First-principles data

1. CsAsP2O8 in P-3: r²SCAN quadrupole coupling size (As) 4.46 MHz, highest NQR line (As) 2.23 MHz, field gradient Vzz (P) -5.64 ×10²¹ V/m², field gradient's asymmetry (P) 0.00
2. ScRuIrGa in Pmmm: r²SCAN quadrupole coupling size (Ru) 46.1 MHz, highest NQR line (Ru) 12.5 MHz, field gradient Vzz (Ga) 3.57 ×10²¹ V/m², field gradient's asymmetry (Ga) 0.70, quadrupole coupling size (Ga) 14.8 MHz, highest NQR line (Ga) 7.96 MHz
3. In2AlSbSe6 in C2/c: r2SCAN+rVV10 quadrupole coupling size (Al) 7.44 MHz, highest NQR line (Al) 2.23 MHz, field gradient Vzz (Sb) -7.57 ×10²¹ V/m², field gradient's asymmetry (Sb) 0.47, quadrupole coupling size (Sb) 99.4 MHz, highest NQR line (Sb) 28.7 MHz
4. ZnGeTeO6 in P-31c: r²SCAN quadrupole coupling size (Ge) 11.0 MHz, highest NQR line (Ge) 1.83 MHz, field gradient Vzz (Te) 4.64 ×10²¹ V/m², field gradient's asymmetry (Te) 0.00, field gradient Vzz (O) -12.1 ×10²¹ V/m², field gradient's asymmetry (O) 0.60
5. Pt3In2Ga2 in C2/m: r²SCAN quadrupole coupling size (Ga) 27.6 MHz, highest NQR line (Ga) 14.6 MHz
6. Ni8CuB2 in C2/m: r²SCAN quadrupole coupling size (B) 0.319 MHz, highest NQR line (B) 0.169 MHz
7. Sr2CoO4 in I4/mmm: r2SCAN+U quadrupole coupling size (Co) 150 MHz, highest NQR line (Co) 32.2 MHz
8. Rb2MgIBr3 in Immm: r2SCAN+rVV10 quadrupole coupling size (Mg) 2.83 MHz, highest NQR line (Mg) 0.802 MHz, field gradient Vzz (I) 22.7 ×10²¹ V/m², field gradient's asymmetry (I) 0.11, quadrupole coupling size (I) 378 MHz, highest NQR line (I) 113 MHz
9. Rb2Al2Si3S10 in Fdd2: r2SCAN+rVV10 quadrupole coupling size (Al) 3.81 MHz, highest NQR line (Al) 1.12 MHz
10. VMo2Te6 in C2/m: r2SCAN+rVV10 quadrupole coupling size (Mo) 3.70 MHz, highest NQR line (Mo) 0.995 MHz
11. LaTiBi3 in Pbcm: r2SCAN+rVV10 quadrupole coupling size (Ti) 19.8 MHz, highest NQR line (Ti) 4.22 MHz
12. MgAlSi in P4/nmm: r²SCAN quadrupole coupling size (Al) 0.325 MHz, highest NQR line (Al) 0.097 MHz, field gradient Vzz (Si) -0.62 ×10²¹ V/m², field gradient's asymmetry (Si) 0.00
13. Ba2NiPuO6 in Fm-3m: r2SCAN+U quadrupole coupling size (Ni) 0.799 MHz, highest NQR line (Ni) 0.399 MHz, field gradient Vzz (O) 5.86 ×10²¹ V/m², field gradient's asymmetry (O) 0.31, quadrupole coupling size (O) 3.63 MHz, highest NQR line (O) 1.07 MHz
14. La2Au4Zn3In in P-4m2: r²SCAN quadrupole coupling size (In) 90.2 MHz, highest NQR line (In) 15.0 MHz
15. Ba2Au4Zn3In in P-4m2: r²SCAN quadrupole coupling size (In) 33.3 MHz, highest NQR line (In) 5.55 MHz
16. melilite-type Ba2ZnGe2O7: r²SCAN quadrupole coupling size (Zn) 12.9 MHz, highest NQR line (Zn) 3.87 MHz, field gradient Vzz (Ge) 8.75 ×10²¹ V/m², field gradient's asymmetry (Ge) 0.74, quadrupole coupling size (Ge) 41.5 MHz, highest NQR line (Ge) 6.60 MHz